Calculated properties

We ran r2SCAN+rVV10 on an adsorbed Ir monomer on Cu(111) stretched biaxially by 3% (remark: functionals disagree on its spin) and found that its d_min(adatom–Cu) at the saddle point of the lowest-energy hopping path is 2.36 Å, its elevation above the unadsorbed surface's outermost atom at the activated state of the easiest hop is 1.71 Å, its q_Bader(TS), lowest-barrier hop is -0.40 e and its magnitude of the adatom's Hirshfeld spin moment at the transition state of the lowest-barrier hop is 1.32 μB.